First-principles data

Rh2Ga9 in Pc, monoclinic
functional: r²SCAN
unscreened plasma energy of free electrons: 2.98 eV
least unscreened plasma energy over polarisations: 2.47 eV
lowest plasmon: 14.96 eV
sunlight absorbed by an opaque piece: 38 %
daylight through a 10 nm film: 12 %
width of hyperbolic range: 0.00 eV

SbCl3 in Pnma, orthorhombic
functional: r2SCAN+rVV10
mean Bader basin volume (Sb): 21.8 Å³
mean Bader basin volume (Cl): 30.2 Å³

BaScBi3 in Pbcm, orthorhombic
functional: r2SCAN+rVV10
states at the Fermi level: 0.51 per eV per atom

NiPdPtGa in Pmmm, orthorhombic
functional: r²SCAN
site moments (Ni): 0.71 μB
site moments (Pd): 0.14 μB
site moments (Pt): 0.14 μB

Zr4IrPd in Cmmm, orthorhombic
functional: r²SCAN
bulk modulus: 143 GPa

CaMgMo2O8 in I-4m2, tetragonal
functional: r²SCAN
hole mass (in the ab plane): 4.5 m_e
hole mass (along c): 4.0 m_e

C12H8BrFO in Cc, monoclinic
functional: r2SCAN+rVV10 shifted to the HSE06 gap
onset of direct absorption at 1 per μm: 4.36 eV
calculated onset above band gap: 0.07 eV
onset of direct absorption at 10 per μm: 4.54 eV
direct absorption at 589 nm: 0.00 per μm
efficiency of an ideal solar cell 0.5 μm thick by direct absorption: 0.0 %

NaLiPaTe3 in Cmcm, orthorhombic
functional: r2SCAN+rVV10
formation energy: -1.10 eV per atom

Ag3ZnIn in P-1
functional: r²SCAN
electrons per atom (filled shells, Ag 4d): 9.8
band centre from the Fermi level (filled shells, Ag 4d): -5.25 eV
electrons per atom (filled shells, Zn 3d): 10
band centre from the Fermi level (filled shells, Zn 3d): -7.94 eV
electrons per atom (filled shells, In 5s): 1.4
band centre from the Fermi level (filled shells, In 5s): -6.00 eV

Na2TlGdI6 in C2, monoclinic
functional: r2SCAN+rVV10
effective density of valence states at 300 K: 4.7e+19 per cm³
distance to the next valence band of its spin: 0.23 eV
distance to the valence top of the other spin: 0.03 eV

CsLa2CuS4 in Cmcm, orthorhombic
functional: r2SCAN+rVV10
formation energy: -1.97 eV per atom

La4Si3 in I-43d
functional: r²SCAN
permittivity at 633 nm (ε1): 6.2
permittivity at 633 nm (ε2): 15